1. Ba₂HgBi₆ [Fm3̄m]: r2SCAN+rVV10 atomic volume 34.7 Å³/atom